HSE06 gives a (010)-oriented Cs2Tl3Cl5 surface [No. 12] (slab thickness = 9.1 Å) an avg. NN distance rNN of 3.071 Å, a film thickness t from the outermost nuclear positions of 7.251 Å and a shortest interatomic contact of 2.902 Å.
mBEEF gives a (110)-oriented AgP3O8 surface [No. 12] (slab thickness = 4.1 Å) (remark: doubtful: it includes the strain energy of another functional's geometry) an E_surf of 0.33 J/m2.